RbNiBr3 [P63/mmc], (11-20) surface, 10.9 Å film by PBEsol (remark: not the ground state) => calculated E_gap 0.18 eV
monoclinic sodium orthothioborate (Na3BS3) [C2/c, #15], neutral Na vacancy (site 1 of 2), 28-atom host supercell, chemical potentials taken from the elemental phases by PBEsol => formation enthalpy 2.88 eV
trigonal Ge1 Se1 Sn1 Te1 [P3m1, #156], neutral Ge antisite on the Te site (site 2 of 3), 48-atom host supercell, chemical potentials taken from the elemental phases by LDA (remark: doubtful) => formation enthalpy 1.20 eV
HgZn5Se6 [P1] by r2SCAN => lattice constant a 4.044 angstrom, b 6.668 angstrom, lattice parameter c 10.77 angstrom
orthorhombic N5 Sc4 Zr1 [Immm, #71], (010) slab, 8.9 Å slab by PBEsol => E_surf 1.44 J m⁻²
orthorhombic Hg1 In4 Se3 [Pmn21, #31], (010) slab, 8.0 Å slab by PBEsol => E_surf 0.27 J m⁻²
monoclinic ordered In0.625Ga0.375N [Pm, #6], neutral Ga antisite on the In site (site 3 of 5), 32-atom simulation cell by r²SCAN+D3(BJ)-ATM => calculated width of the largest electronic gap close to EF 0.582 eV, calculated energy separation between the highest filled and lowest empty states 0.582 eV
tetragonal Au1 Cu2 Mg1 [P4/mmm, #123], neutral Au vacancy, 32-atom simulation cell by PBEsol => N(E) within ~0.4 eV of EF 0.304 states/eV per atom
monoclinic Ga1 In1 Se3 [P21/m, #11], sheet, 3L by GAM => calculated E_gap 1.28 eV
Zr2RuGe2 [P4/mbm], neutral Ru vacancy, 30-atom cell, from the pure elements by PET-MAD-S 1.6 (machine-learned potential) => formation enthalpy 1.70 eV
tetragonal Ag1 Ga12 Y3 [P4/mmm, #123], neutral Ag antisite on the Y site (site 2 of 2), 32-atom simulation cell by r2SCAN => average displacement of first-nearest-neighbor atoms away from the defect site -0.080 angstrom, maximum displacement of a host atom from its unrelaxed position 0.483 angstrom
C15 TaV2 [Fd-3m], Au substituting for V, 1 in 16 by OFR2 (remark: doubtful: it includes the strain energy of another functional's geometry) => substitution energy E_sub -0.96 eV